- tin disulfide (SnS₂), S_Sn (q = 0) in a sheet, 36-atom supercell: GGA-PBE electron affinity (EA) 5.28 eV
- aluminum gallium arsenide Al₂GaAs₃ (Imm2, #44), (0 1 0) surface plane, d_slab = 18.3 Å: GGA-PBE electron affinity (EA) 4.16 eV
- GaSb, (10-10) film, about 11 Å thick, with P for the outermost Sb: HSE06@PBE electron affinity (EA) 4.25 eV
- SrCaZn4P4 (C2/m), (010) surface, 4.0 Å film: GGA-PBEsol electron affinity (EA) 2.75 eV
- gallium aluminum phosphide GaAlP₂ (R3m, #160), (112̄0) surface plane, d_slab = 7.7 Å: HSE06@PBE electron affinity (EA) 4.02 eV
- gallium aluminum arsenide Ga₂AlAs₃ (Imm2, #44), (0 1 0) surface plane, d_slab = 18.1 Å: r2SCAN+D3(BJ) electron affinity (EA) 4.20 eV
- AlGa2P3 (Cmc21), (100) surface, 11.6 Å film: PBE0@PBE electron affinity (EA) 3.25 eV
- beta-Ga2Se3 (Cc), (010) surface, 17.5 Å film: GGA-PBE electron affinity (EA) 4.03 eV